Simulation summary

BeHgTe4Zn2 [#121], (102) surface plane / r²SCAN+rVV10 / ionization potential (IP) 5.38 eV
FePt [#141], (112) surface plane / r2SCAN / work function φ 5.09 eV
Cu4NO4 [#2] / r²SCAN+U+rVV10 / D_calc 5.27 g/cm³ / decomposition energy ΔEd (compound minus competing phases) 122 meV/atom
LiTa2S6 [P-31m], (2-1-11) surface / r²SCAN+D4 / specific surface energy 0.23 J/m²
CdI6Te [#148] / r²SCAN+rVV10 / bulk modulus B 23 GPa
B8CdO14Sr [#31] / r2SCAN / theoretical band-gap energy 4.38 eV
MoO12Sc6 [#148] / HSE06 / net spin moment 0.00 μ_B/atom
CsH4In [#62] / r2SCAN / D_calc 3.25 g/cm³ / decomposition energy ΔEd (compound minus competing phases) 21 meV/atom / cohesive energy Ec 2.22 eV atom⁻¹
Co2Mn2NiRhSn2 [#160] / r2SCAN / maximum local moment m_max 3.73 μB / μ0M 1.14 T / absolute value of the spin polarization at EF 71 % / energy of the lowest non-ferromagnetic order relative to the ferromagnetic state 136 meV per magnetic atom
Al7As6LiSe2 [#26] / r²SCAN+rVV10 / shear modulus of elasticity 33 GPa / E-modulus 85 GPa
CoSiTe [#14] / r²SCAN+rVV10 / theoretical smallest direct gap 0.92 eV
AlIn2N3 [#44] / r2SCAN / net spin moment 0.00 μ_B/atom
ordered GaSb0.125As0.875 [#216] / r2SCAN / D_calc 5.32 g/cm³ / decomposition energy ΔEd (compound minus competing phases) 18 meV/atom / cohesive energy Ec 3.24 eV atom⁻¹
Au2O4Pb [#88] / r2SCAN / average volume per atom 14.4 Å³/atom
Ca2H2O2PtS2 [#12] / HSE06 / theoretical band-gap energy 2.30 eV
Cl16H2Mg9O2S24W12 [#143], P_S / a hydrogen-like model (on r²SCAN+rVV10's band mass) (remark: a hydrogen-like estimate) / EA − EV 0.22 eV / min(ET − EV, EC − ET) for the deepest defect level 0.22 eV
Ge6HgIn14S28 [#2] / r²SCANh / average volume per atom 23.4 Å³/atom
MgCdS2 [I-42d] / r²SCAN+rVV10 / bulk modulus B 62 GPa
RhPd6Ag7Zn6 [Cm], (001) surface / r2SCAN / specific surface energy 1.02 J/m²
AlO6SbSi [#102] / r2SCAN / interband spacing to the next-higher band at the electron band edge 1.11 eV / minimum splitting between the top two valence bands near the VBM 0.50 eV / lowest hole effective mass in any crystal direction 1.24 m₀ / hole effective mass in the heaviest direction 1.82 m₀ / depth of the highest opposite-spin valence state below the valence band maximum 0.00 eV / energy separation between the highest and second-highest valence bands at the VBM k-point 0.83 eV
NaSi3As3 [P63/m] / r²SCAN+rVV10 / bulk modulus B 21 GPa
B5C6N5 [#9], (110) surface plane / r2SCAN / specific surface energy 0.68 J/m²
MgTaN2 [P63/mmc] / r2SCAN / average volume per atom 10.3 Å³/atom
As2F6Hg6S2Sn [#156] / r2SCAN / formation enthalpy -1.26 eV atom⁻¹